DFT results

According to PBEsol, a single Mn atom adsorbed on Ta(110) at a biaxial strain of −3% (remark: the same calculation in r2SCAN+rVV10 missed its lab check on metal adatoms) has an atomic adsorption energy with respect to the isolated atom (negative means binding) of -3.805 eV. According to r2SCAN+rVV10, an individual Nb atom on the (100) surface of W (remark: this method missed its lab check on metal adatoms; the program warned about an electronic state; the slab's magnetism may be an artefact) has an atomic adsorption energy with respect to the isolated atom (negative means binding) of -7.156 eV.